Calculated properties

GGA-PBEsol gives Ni<sub>3</sub>Li<sub>2</sub>As [R-3m] a density of states within about 0.2 eV of the Fermi level of 0.524 states/eV per atom.